Crystal & Symmetry & Case & Functional & Remark & Result \\
\hline
orthorhombic Ru$_6$Ta$_5$MoNi$_4$ & Fmm2, orthorhombic & - & HSE06 & doubtful: it includes the strain energy of another functional's geometry & Ru$_3$Mo$_3$Ni$_2$–Ru$_3$Ta$_3$Ni$_2$ mixing energy (P4mm endmembers as reference) -28.96 meV per atom \\
RuRhCoAl & P3m1 & - & LDA & - & net magnetic moment μ 0.52 μ_B/atom \\
orthorhombic Ba$_2$Pt$_3$ & Cmce, orthorhombic & - & PBEsol & - & formation energy from the elements -0.77 eV atom⁻¹ \\
orthorhombic MgTe & Cmc2$_1$, orthorhombic & - & PBEsol & - & electron band mass 0.17 m₀ \\
trigonal TiPt$_4$Se$_{10}$ & P$\bar{3}$m1, trigonal & - & GFN1-xTB (tight binding) & - & DOS within ~0.4 eV of E$_F$ 0.629 states/eV per atom \\
tetragonal TiAgAl$_2$ & I$\bar{4}$m2, tetragonal & (1 0 0) surface, slab thickness = 3.9 Å & PBEsol & - & E$_{surf}$ 1.78 J/m^2 \\
triclinic In$_2$HgTe$_2$ & P$\bar{1}$, triclinic & neutral Te monovacancy (6-fold site), 30 atoms per supercell & PBEsol & - & DOS within ~0.4 eV of E$_F$ 0.366 states/eV per atom \\
cubic GdHg & Pm$\bar{3}$m, cubic & - & r2SCAN & - & net magnetic moment μ 3.89 μ_B/atom \\
orthorhombic Ta$_4$NbMo$_3$ & Pmmm, orthorhombic & neutral Mo-on-Ta antisite (next to 4 Mo and 4 Nb), 32 atoms per supercell & HSE06 & - & DOS within ~0.4 eV of E$_F$ 0.755 states/eV per atom \\
tetragonal PbB$_2$Se$_4$ & I422, tetragonal & P-on-Se substitution, 1 out of 16 & r2SCAN & - & net μ$_{spin}$ per cell 1 μB; largest single-site spin moment (m$_{max}$) 0.235 μB \\
tetragonal TiV$_2$MoO$_{10}$ & P4, tetragonal & neutral O monovacancy (next to 1 Mo), 28 atoms per supercell & DD-PBE0 & - & computed energy separation between the highest filled and lowest empty states 1.575 eV; net μ$_{spin}$ per cell 2 μB \\
tetragonal Ca$_2$AgGa$_6$Sn & P$\bar{4}$m2, tetragonal & neutral Ca monovacancy, 30-atom supercell, referenced to the pure elements & HSE06 & doubtful: it includes the strain energy of another functional's geometry & E$_{form}$ 2.28 eV \\
PdAu3Sn6 & P21/c & - & MACE-MPA-0 (machine-learned potential) & without LO-TO splitting & maximum zone-center phonon frequency (no LO-TO splitting) 161 1/cm \\
cubic PtGeTe & P2$_1$3, cubic & (0 0 1) surface, slab thickness = 6.3 Å & HSE06 & doubtful: it includes the strain energy of another functional's geometry & E$_{surf}$ 0.72 J/m^2 \\
monoclinic BaAuSbTe$_3$ & P2$_1$/m, monoclinic & (0 1 0) surface, slab thickness = 8.9 Å & HSE06 & - & ionization energy 4.71 eV \\
W3Mo5 & Pmm2 & Nb substituting for Mo (site 3 of 5), 1 in 20 & r2SCAN & - & lattice parameter along the a axis 3.160 Å; b lattice parameter 4.473 Å; c lattice constant 8.947 Å; mean dopant-site bond length (CN = 8) 2.755 Å; relative change in volume per atom 0.395 % \\
trigonal Nb$_3$WAl$_2$C$_2$ & P3m1, trigonal & neutral interstitial W, 32 atoms per supercell & r2SCAN & - & maximum host-atom displacement 1.757 Å \\
SnGe & P63mc & - & PBEsol & - & atomic volume 28.5 A^3/atom \\
monoclinic MgPb$_4$S$_4$Se & C2/m, monoclinic & (1 1 0) surface, slab thickness = 11.6 Å & HSE06 & - & computed E$_g$^dir 1.948 eV \\
tetragonal Sr$_2$PtNi$_3$Ge$_4$ & P$\bar{4}$m2, tetragonal & neutral interstitial Sr, 30 atoms per supercell & r2SCAN+SOC & - & DOS within ~0.4 eV of E$_F$ 0.444 states/eV per atom \\
tetragonal Mg$_4$VO$_5$ & I4/m, tetragonal & - & r2SCAN+D3(BJ)-ATM & not the ground state; doubtful & hole effective mass (harmonic mean over directions) 2.702 m₀ \\
SnPt$_2$O$_6$ & - & neutral O monovacancy (next to 3 Pt) in a sheet, 27 atoms per supercell & r2SCAN & doubtful & ionization energy 7.33 eV \\
tetragonal TaNb$_4$Mn$_5$ & P4/mmm, tetragonal & (1 0 1) surface, slab thickness = 5.9 Å & PBEsol & - & DOS within ~0.2 eV of E$_F$ 1.049 states/eV per atom \\
Ga-III & - & (1 1 0) surface, slab thickness = 6.0 Å & PBEsol & doubtful & DOS within ~0.2 eV of E$_F$ 0.441 states/eV per atom \\